When Sr at a substitutional site (Sr_C) in diamond (carbon) is calculated with DD-RSH-CAM (remark: this charge state isn't settled), the nearest-neighbour Sr–C distance, charge state -1 is 1.96 Å, the Sr off-site displacement, q = -1 is 0.30 Å, the nearest-neighbour Sr–C distance, charge state -2 is 2.01 Å and the Sr off-site displacement, q = -2 is 0.10 Å.